Computed values

stannite Cu2HgSnSe4 by SOGGA -> formation energy -0.23 eV per atom
Sr3PdSn3Bi2 (10-10) surface (P-62m, hexagonal), t_film = 7.1 Å by HSE06 -> theoretical band gap 0.00 eV